Computed values

We ran HSE06 on a P-on-O substitution (PO) in monoclinic hafnia (on O bonded to 3 Hf at 2.08 Å on average, magnetization 0 μB per cell at charge +1 and 1 μB per cell at charge 0) (remark: it has rearranged away from the named sites; a lower electronic state was found; one charge is never the lowest (negative U); such values missed their lab check) and found that its relaxation energy (charge +1, from the geometry of charge 0) is 2.16 eV, its Huang Rhys factor (charge +1, from the geometry of charge 0) is 46, its effective phonon energy (charge +1, along the +1/0 configuration coordinate) is 44 meV, its relaxation energy (charge 0, from the geometry of charge +1) is 1.78 eV, its Huang Rhys factor (charge 0, from the geometry of charge +1) is 67 and its effective phonon energy (charge 0, along the +1/0 configuration coordinate) is 23 meV. We ran r2SCAN ΔSCF on r2SCAN+rVV10 geometries on a surface Ta atom (bonded to 5 N, and to N of the adsorbate; 0.1 Å below the adsorbate-free surface's top heavy atom) beside intact adsorbed N2O on adsorbate-free cubic-phase TaN(100) with structural distortion (θ = 0.65 nm⁻²) (remark: its lab check passed, but had no case like this; the thin slab distorts; the surface is metastable, as it has a lower form; the slab is probably too thin, so it may be 0.4 eV off; its calibration, in a metal, may not carry over; at best metastable, as a reacted form is lower) and found that its core-level Ta 4f7/2 binding energy (from the Fermi level, calibrated to one measured line) is 24.32 eV. We ran LDA on antipolar orthorhombic (Pbca) Hf0.5Zr0.5O2 co-doped with 6.25 cat.% Ga and 6.25 cat.% Ta (fully relaxed, single Hf14Zr14Ga2Ta2O64 SQS) (remark: not checked against measurements) and found that its energy relative to the polar Pca21 phase is -2.7 meV per formula unit. When the band of the antisymmetric deformation of GeH3 bonded to Si (2 modes per cell) at the reacting site after the step GeH4(g) → GeH3* + H* (at the two atoms of one dimer (bare Si and bare Si)) on silicon (001) (clean, 2x1 reconstruction) (2.4 nm² per periodic cell) is calculated with r2SCAN+rVV10 (remark: not checked against measurements; this method's intensities are noisy on Si and Ge, and weak ones by twofold or more; the product may have lower forms), the infrared intensity (per cell, field normal to the surface) is 1.6 km/mol. We ran transition-state theory on HSE06-D3(BJ)//r2SCAN+rVV10 on the reaction O-H* + Ru(acac)3 → O-Ru(acac)2* + Hacac (Ru(acac)3 = tris(acetylacetonato)ruthenium) at a full inhibitor layer of acetic acid (bound by AcOH + OH* → C2H3O2* + H2O; 3.4 per nm²), less one molecule per cell, on a-SiO2 slab with 4.1 surface OH per nm² (cell footprint 1.45 nm², gas pressure set to 10 Pa) (remark: not checked against measurements; crowded by its periodic images; from a constrained structure, not a true saddle; one patch of a glass that a learned potential made; the slab has a lower form; the top may be a constrained point on the way into the layer; with estimated vibrations) and found that its log10 of the net rate per site in s⁻¹, ignoring competing reactions (150 °C) is -13.0, its log10 of the net rate per site in s⁻¹, ignoring competing reactions (250 °C) is -11.5 and its log10 of the net rate per site in s⁻¹, ignoring competing reactions (350 °C) is -10.4. We ran r2SCAN ΔSCF on r2SCAN+rVV10 geometries on a C atom (in C4H10AlO; bonded to 3 H and Al) of reacted AlMe2(OiPr) (split into C4H10AlO (on Mo) and CH3 (on Mo)) on bare Mo(110) surface (θ = 0.89 nm⁻²) (remark: not checked against measurements; other products may be lower) and found that its initial-state part of the C 1s shift (relative to C bonded to 3 H and Al in gaseous AlMe2(OiPr), after adding the adsorbate-free surface's work function) is 0.78 eV. When a free-standing ZrO2 slab (parent phase: non-polar orthorhombic Pbcn, orientation: (001), cation layers: 6) (indexed with a = 5.0 Å, b = 5.6 Å, c = 5.2 Å, coverage of 1 H2O per 28 Å² on each surface) is calculated with r2SCAN+rVV10 (remark: not checked against measurements; the Pbcn crystal isn't quite a minimum; it may have no barrier to the lower form; only metastable), the energy relative to the bulk monoclinic (P21/c) phase and free H2O at 0 K is 404.0 meV per cation and the energy above the lowest structure found for this film is 62 meV per cation. We ran scalar-relativistic ωB97M-V on an isolated neutral Se–Os atom pair (lowest electronic state found, relative to the separated-atom limit) (remark: not checked against measurements; lacks spin-orbit coupling, which matters here) and found that its interaction energy (1.1 Å apart) is 127.2 eV, its interaction energy (1.2 Å apart) is 78.71 eV, its interaction energy (1.3 Å apart) is 48.07 eV, its interaction energy (1.4 Å apart) is 28.61 eV, its interaction energy (1.5 Å apart) is 16.19 eV and its interaction energy (1.6 Å apart) is 8.325 eV. When gaseous W(CO)2(NO)⁺ (singlet, cation of: dicarbonyl(nitrosyl)tungsten) is calculated with ωB97X-D3(BJ), the W-C distance (center to ligand) is 1.979 Å, the W-N distance is 1.774 Å, the C-W-C angle is 88 degrees and the C-W-N angle is 88 degrees. We ran r2SCAN-D4//ωB97X-D3(BJ) on the gas-phase dissociative electron attachment e⁻ + GaMe2(OSiH3) → GaMe2 + SiH3O⁻ (remark: not checked against measurements) and found that its thermochemical threshold energy at 0 K is 1.63 eV. When a freestanding Hf0.5Zr0.5O2 membrane with (111) faces and 5 cation layers, derived from the polar oIII polymorph (Pca2_1) (c-axis polarization, alternating hafnium and zirconium planes, H2O uptake of 3 per 45 Å² per side) is calculated with PBEsol on r2SCAN+rVV10 geometries (remark: the same calculation in r2SCAN+rVV10 missed its lab check; includes the effect of the field from its faces' net charge), the energy change from the bare film (per H2O taken up, negative if favorable) is -1.272 eV. We ran scalar-relativistic r2SCAN on an isolated neutral He–Sc atom pair (spin treatment: unrestricted, state: lowest found) and found that its net number of unpaired spins (0.05 Å apart) is 5, its net number of unpaired spins (0.07 Å apart) is 5, its net number of unpaired spins (0.1 Å apart) is 5, its net number of unpaired spins (0.125 Å apart) is 5, its net number of unpaired spins (0.15 Å apart) is 3 and its net number of unpaired spins (0.2 Å apart) is 3. We ran optB88-vdW//rev-vdW-DF2 on the dissociation of Al(acac)* into Al* and acac* on Cu(111) (acac: acetylacetonate) (remark: the same calculation in rev-vdW-DF2 missed its lab check) and found that its activation barrier from the adsorbed reactant is 2.33 eV. We ran optB88-vdW//rev-vdW-DF2 on the reaction HCN* → CN* + H* on Si-terminated C54-TiSi2(111) (remark: not checked against measurements; the surface itself rearranges) and found that its reaction energy (each species adsorbed separately) is 0.64 eV. When the gas-phase insertion Al(CH3)2Cl + SiF2 → Al(SiF2CH3)(CH3)Cl is calculated with ωB97M-V on a saddle from the learned potential OrbMol-v2 (remark: not checked against measurements; DFT didn't confirm this saddle), the transition-state electronic energy relative to the separated reactants (singlet path) is -18.5 kJ/mol. When Sn(NMe2)4 adsorbed on Si0.5Ge0.5(100)-(2×1), with one H on each dimer atom (coverage 0.82 per nm², reacted: split into SnC6H18N3 (on Ge) and C2H6N (on Si), 1 Sn-N bond opened) is calculated with r2SCAN+rVV10 (remark: not checked against measurements; one random arrangement of the alloy; other products may be lower), the reactive adsorption energy from the gas (negative if exothermic) is -1.42 eV. We ran HSE06 on an O vacancy near the interface of amorphous SiO2 on amorphous InGaZnO4 (5.6 Å into the amorphous SiO2 from interface 2, at a site bonded to 2 Si) (remark: one site in one model) and found that its net spin moment (charge state +1) is 1 μB, its shortest distance across the vacancy, Si-Si (charge state +1) is 2.75 Å and its largest Hirshfeld spin of one atom, on Si (charge state +1) is 0.34 μB. We ran r2SCAN-D4/SMD//B3LYP-D4 on the aqueous cleavage of the In-O bond of In(OH)2(H2O)-OZn(OH)(H2O)2 (a cluster model of an oxide of In, Ga, Zn or Sn, such as IGZO or ITO) by water (hydrolysis pathway, in pure water, 3 extra water molecules treated explicitly) (remark: this method missed its lab check; the change with temperature is unreliable; the metal has fewer neighbors than in many solids, so may react far more easily than its film; the metal may hold too few waters; ωB97M-V's barriers on metals are below measured ones; forms with a further bridge, which can be much lower, were left out) and found that its log10 of the Eyring rate per bond in s⁻¹ (80 °C, in pure water) is 6.6 and its log10 of the Eyring rate per bond in s⁻¹ (160 °C, in pure water) is 7.7. When Si–O bond cleavage in SiF3-OPO(OH)2 (phosphosilicate glass model cluster) via acidic hydrolysis with aqueous H3O⁺ (associative pathway, 3 additional explicit waters, etchant concentration 1 mol/L) is calculated with r2SCAN-D4/SMD//B3LYP-D4 (remark: this method missed its lab check; the change with temperature is unreliable; probably too high, as the hydronium must stay beside the bond), the log10 of the Eyring rate per bond in s⁻¹ (80 °C, 1 mol/L of etchant) is 7.8 and the log10 of the Eyring rate per bond in s⁻¹ (160 °C, 1 mol/L of etchant) is 6.6. We ran ωB97X-D3(BJ) on gaseous Hf(NEt2)3 (name: tris(diethylamido)hafnium) and found that its zero-point energy is 11.356 eV. When a Cl atom (in Cl5Si2; bonded to Si; one of 5 alike) of the adsorbed product of the step N-H* + Si2Cl6 → N-Si(SiCl3)Cl2* + HCl (SiCl3 = trichlorosilyl) on β-Si3N4(0001) surface with 6.0 NH2 and 6.0 NH groups per nm² (θ = 0.67 nm⁻²) is calculated with PBEsol ΔSCF on r2SCAN+rVV10 geometries (remark: its lab check passed, but had no case like this; the product may have lower forms), the core-level Cl 2p3/2 binding energy (from the vacuum level of the adsorbate-free surface, calibrated to one measured line) is 204.67 eV. When ZrO2:(Zn,Mo) in the polar Pca2₁ phase, on 3.12% and 3.12% of cation sites respectively (zero stress, single Zr30ZnMoO64 SQS, single domain, axis 1 ∥ long axis, axis 3 ∥ P (fluorite reference)) is calculated with LDA (remark: not checked against measurements), the elastic constant C11 is 375 GPa, the elastic constant C22 is 377 GPa, the elastic constant C33 is 361 GPa, the elastic constant C23 is 128 GPa, the elastic constant C13 is 119 GPa and the elastic constant C12 is 153 GPa. When an In atom (bonded to 5 O; 2.66 Å from the defect) at interstitial H (charge +1; as a hydroxyl; nearest metals Ga at 2.5 Å, Ga at 2.6 Å, Zn at 2.6 Å, In at 2.7 Å and Ga at 2.9 Å) in low-density amorphous structure of InGaZnO4 at 5.24 grams per cubic centimetre is calculated with r²SCAN (remark: not checked against measurements; a learned potential made the glass; without the cell's charged background, about 0.2 eV higher per unit of positive charge; with the core hole its sign may differ), the initial-state In 1s binding-energy shift (relative to its element's mean in the defect-free film) is 0.21 eV and the initial-state In 1s binding-energy shift (relative to the same atom without the defect) is 0.24 eV. We ran r2SCAN with semicore states on an In atom (bonded to 5 O at 2.05 to 2.34 Å) in amorphous In-Zn oxide (In:Zn = 1:1) (defect-free, quenched sample 1) (remark: such values missed their lab check, which had only other elements; a learned potential made the glass) and found that its quadrupole coupling C_Q of ¹¹⁵In is -307 MHz. We ran scalar-relativistic MP2 on an isolated pair of neutral Mg and Tl atoms (lowest electronic state found, relative to the separate atoms) (remark: not checked against measurements; lacks spin-orbit coupling, which matters here) and found that its interaction energy (0.9 Å apart) is 200.3 eV, its interaction energy (1 Å apart) is 128.6 eV, its interaction energy (1.1 Å apart) is 82.87 eV, its interaction energy (1.2 Å apart) is 54.35 eV, its interaction energy (1.3 Å apart) is 36.35 eV and its interaction energy (1.4 Å apart) is 24.76 eV. We ran r²SCAN on GaAs [F-43m] (in uniaxial strain normal to (100), lateral lattice held) and found that its stiffness of the softest long-wavelength acoustic wave (at 27% tensile strain) is 9.0 GPa. When the dissociation of TaH2F3 into TaH2F2 and F in the gas phase is calculated with r2SCAN-D4//ωB97X-D3(BJ) (remark: not checked against measurements), the bond dissociation energy at 0 K is 5.94 eV. We ran RPBE//r2SCAN+rVV10 on the reaction O(surface) + F2(g) → 2 F(surface) + 1/2 O2(g) on F-substituted bixbyite In2O3(111) (initially bare, 0.6 O nm⁻² replaced, 2 F for each) (1.78 nm² slab cell) (remark: not checked against measurements) and found that its mean reaction energy (from zero up to this coverage) is -4.78 eV. We ran ωB97M-V//ωB97X-D3(BJ) on the gas-phase dissociation MoCpH(CO)3⁺ → MoCp(CO)3 + H⁺ (remark: not checked against measurements) and found that its dissociation energy at 0 K is 8.87 eV. We ran r2SCAN on r2SCAN+rVV10 geometries on the reaction Si-CH3 + NH3 → Si-NH2 + CH4 of one molecule with one Si-CH3 bond in hydrogenated amorphous silicon carbide (SiC:H) with 42% H (modelled as Si40C44H60) (mean over 3 typical bonds) (remark: the same calculation in r2SCAN+rVV10 missed its lab check on reaction energies; the glass is a bond-switching model) and found that its reaction energy (from the free gas and the empty glass, with the by-product removed to the gas, negative if favourable) is -0.79 eV. When F on O's site next to N on O's site in α-Al2O3 [R-3c] (charge 0) is calculated with r²SCAN (remark: such values missed their lab check, which had only other elements), the initial-state Al 2p binding-energy shift from the perfect crystal (mean over 2 atoms 1.6 Å from the defect's centre) is -0.37 eV, the initial-state Al 2p binding-energy shift from the perfect crystal (one atom 2.3 Å from the defect's centre, the lower in value of 2 sorts there) is -0.63 eV, the initial-state Al 2p binding-energy shift from the perfect crystal (one atom 2.3 Å from the defect's centre, the higher in value of 2 sorts there) is 0.41 eV, the initial-state Al 2p binding-energy shift from the perfect crystal (one atom 3.0 Å from the defect's centre) is 0.37 eV and the initial-state Al 2p binding-energy shift from the perfect crystal (one atom 3.1 Å from the defect's centre) is -0.51 eV. When gaseous ZrCl4⁺ (doublet, cation of: zirconium tetrachloride) is calculated with ωB97X-D3(BJ), the Hirshfeld charge on the Zr atom is 0.83 e, the least positive Hirshfeld charge on one Cl atom is -0.04 e, the most positive Hirshfeld charge on one Cl atom is 0.12 e, the Hirshfeld spin population on the Zr atom is -0.01, the lowest Hirshfeld spin population on one Cl atom is 0.00 and the highest Hirshfeld spin population on one Cl atom is 0.50.